First-principles data

Calculations on Ag2Al6AsP3S4 (No. 6) with r2SCAN, without spin-orbit coupling, over all directions yield an electron effective mass of 0.47 electron masses.
Calculations on Na6Ta4O13 (No. 4) with r²SCAN yield an electron effective mass of 0.51 electron masses.
Calculations on Ga3Al2O6(AsO4) (No. 148) with r2SCAN+rVV10 yield an electron effective mass of 0.36 electron masses.
With r2SCAN+U+rVV10, without spin-orbit coupling, over all directions, we obtain for Mg3NiO4 (No. 221) an electron effective mass of 1.60 electron masses.
With HSE06 with spin-orbit coupling where it matters, over all directions, we obtain for beta-tellurium dioxide (No. 61) (carriers: electrons) an electron effective mass of 0.51 electron masses.
Calculations on ordered Mg2.75Zn0.25PN (No. 1) with r2SCAN, without spin-orbit coupling, over all directions yield an electron effective mass of 0.31 electron masses.
With r2SCAN+rVV10, without spin-orbit coupling, over all directions, we obtain for NaGaSe2 (No. 122) an electron effective mass of 0.24 electron masses.
With HSE06 with spin-orbit coupling where it matters, over all directions, we obtain for ZnScGaO4 (No. 10) an electron effective mass of 0.37 electron masses.
With r2SCAN, without spin-orbit coupling, over all directions, we obtain for LiZnGa3As4 (No. 111) an electron effective mass of 0.06 electron masses.
With r2SCAN+rVV10, we obtain for CsPrMgTe3 (Cmcm) an electron effective mass of 0.56 electron masses.
With r2SCAN+rVV10, without spin-orbit coupling, over all directions, we obtain for CsGaSe2 (C2/m) an electron effective mass of 0.66 electron masses.
With r2SCAN, without spin-orbit coupling, over all directions, we obtain for CaBi2O6 (No. 162) an electron effective mass of 0.40 electron masses.
With r²SCAN, we obtain for BeGaSiN3 (Cc) an electron effective mass of 0.40 electron masses.
With HSE06 with spin-orbit coupling where it matters, over all directions, we obtain for ordered Mg0.8Zn0.2O (No. 87) an electron effective mass of 0.36 electron masses.
With r2SCAN+rVV10, we obtain for La4O4SeS2 (No. 38) an electron effective mass of 0.45 electron masses.
Calculations on rutile-type zirconia with r2SCAN+rVV10 yield an electron effective mass of 0.97 electron masses.